First-principles data

Calculations on Sr2HfSnO6 [C2/m, No. 12] (under 1.5 GPa) with optB88-vdW (remark: doubtful) yield a mean electron effective mass of 0.41 m_e. Calculations on MgSiP2 [Pna21, No. 33] with AM05 yield a mean electron effective mass of 0.52 m_e. With PBE, we obtain for ordered CsAuI1.5Cl1.5 [Fmm2, No. 42] (uniaxially strained by -1.2% along [001]) a mean electron effective mass of 0.34 m_e. Calculations on ordered Ba0.5Sr0.5HfO3 [P4/mmm, No. 123] with r2SCAN yield a mean electron effective mass of 0.48 m_e. With PBEsol, we obtain for CTi3O8 [P3m1, No. 156] a mean electron effective mass of 1.18 m_e. With r2SCAN, we obtain for ordered PbHf0.5Zr0.5O3 [I4mm, No. 107] a mean electron effective mass of 0.33 m_e. Calculations on ordered Zr0.75Hf0.25O2 [Amm2, No. 38] with PBEsol yield a mean electron effective mass of 0.79 m_e. With PBEsol, we obtain for ScSbSeTe2 [Cm] (remark: doubtful) a mean electron effective mass of 0.57 m_e. With revTPSS, we obtain for a nanosheet of ordered Sn0.5Ge0.5Se (biaxially strained in plane by +4%) a mean electron effective mass of 0.23 m_e. Calculations on ordered Hf0.5Ti0.5O2 [Cm, No. 8] (biaxial ε∥ = +3%, (010) plane) with PW91 (remark: doubtful) yield a mean electron effective mass of 4.67 m_e. Calculations on SiGe5N8 [I-4] (+0.75% biaxial strain in the (001) plane) with PBEsol yield a mean electron effective mass of 0.24 m_e. Calculations on GaAlO3 [R3m] (+0.8% biaxial strain in the (11-20) plane) with PBE yield a mean electron effective mass of 0.28 m_e. With PBEsol, we obtain for M'-LuTaO4 [P2/c] (+3% biaxial strain in the (001) plane) a mean electron effective mass of 2.33 m_e. With PBE, we obtain for ordered CuIn0.5Al0.5O2 [P-3m1, No. 164] a mean electron effective mass of 0.54 m_e. Calculations on ordered WSe1.5Te0.5 [P3m1, No. 156] with LDA yield a mean electron effective mass of 0.47 m_e. Calculations on Ca3SiSe [Imma, No. 74] with PBEsol yield a mean electron effective mass of 0.52 m_e. Calculations on Cu3TeS3Cl [R3m, No. 160] (biaxial ε∥ = +2%, (0001) plane) with PBEsol yield a mean electron effective mass of 0.33 m_e. Calculations on Ag3PS4 [Pmn21, No. 31] (biaxial ε∥ = +1.2%, (001) plane) with PBEsol yield a mean electron effective mass of 0.20 m_e. With GLLB-SC, we obtain for NaAlTe2 [I4/mcm, No. 140] (biaxial ε∥ = -1%, (001) plane) a mean electron effective mass of 0.32 m_e. Calculations on SnPtS4 [P-3m1, No. 164] with r²SCAN+rVV10 yield a mean electron effective mass of 0.45 m_e. With PBE, we obtain for Ta3VO10 [Amm2] (+1.5% shear strain between [001] and [100]) (remark: doubtful) a mean electron effective mass of 1.78 m_e. Calculations on PbSi2N4 [I-42d] with GFN1-xTB (tight binding) yield a mean electron effective mass of 0.56 m_e. Calculations on BaO [P4/nmm] (on the lattice of PbO) with LDA yield a mean electron effective mass of 0.43 m_e. Experiment gives unstrained BaO (phase not stated) an electron mass of 0.86 m_e (500 to 700 K, polaron, Hall mobility). With optB86b-vdW, we obtain for Pb2TiHfO6 [Amm2] (remark: doubtful) a mean electron effective mass of 1.08 m_e.